Calculated properties

anatase TiO2 in I41/amd, Al on Ti's site next to interstitial H, charge +1, spin 1/2, about Cs symmetry, nucleus: Ti with 6 O at 1.87 to 2.35 Å, 2.35 Å from the atom with the most spin | HSE06 (remark: a lower, rearranged state exists) | principal value of A(⁴⁷Ti) with the smallest magnitude 1.31 MHz | ⁴⁷Ti principal hyperfine coupling constant (intermediate in magnitude) 1.36 MHz | principal value of A(⁴⁷Ti) with the largest magnitude 1.40 MHz | core contribution to A_iso(⁴⁷Ti) -0.39 MHz